| compound | case | theory | remark | result |
|---|---|---|---|---|
| tricarbonyl(1,3-cyclohexadiene)ruthenium adsorbed on bare β-Mo2N(001) | coverage 0.69 per nm², reacted: split into RuC8H8O2 (on Mo and N) and CO (on Mo), 1 Ru-C bond opened | r2SCAN+rVV10 | this method missed its lab check; the surface is metastable, as it has a lower form; other products may be lower | reactive adsorption energy from the gas (negative if exothermic) -4.39 eV |
| Σ59(553)[1-10] symmetrical tilt boundary in an fcc Cu bicrystal | - | DFT-PBEsol | not checked against measurements | work of separation 2.72 J/m² |